r2SCAN meta-GGA predicts that CaPb2IrO6 in P21/c, No. 14 has a states at Fermi level with spin-orbit coupling of 0.07 per eV per atom.